At the DFT-PBEsol level, InGa3Al2N6 in Cm shows a calculated VBM–CBM gap of 1.63 eV.

According to DFT-PBEsol, CuCo3 in P-6m2 (+3.38% shear strain between [1-100] and [0001]) has a calculated VBM–CBM gap of 0.00 eV.

According to DFT (LDA), rhombohedral Sc$_{2}$O$_{3}$ (scandium oxide) in R$\bar{3}$ (at p = 4 GPa) has a calculated VBM–CBM gap of 4.03 eV. In the lab, Sc2O3 (cubic, Ia-3) at ambient pressure shows a band gap of 6.0 eV.

According to SCAN, Mg2In2O5 in P63/mmc (+2% biaxial strain in the (11-20) plane) has a calculated VBM–CBM gap of 1.84 eV.

According to HSE06@PBE, a nanosheet of ordered AlTe$_{0.5}$Se$_{0.5}$ has a calculated VBM–CBM gap of 2.19 eV.

At the DFT-r2SCAN level, trigonal GeHfCSn in P3m1 shows a calculated VBM–CBM gap of 0.00 eV.

At the HSE06@PBE level, tetragonal CdSnO$_{2}$ in P4mm (in the MgSnO$_{2}$ lattice) shows a calculated VBM–CBM gap of 1.05 eV.

According to DFT-PBEsol, PtCo3Si4 in Amm2 (+2.25% shear strain between [100] and [001]) has a calculated VBM–CBM gap of 0.00 eV.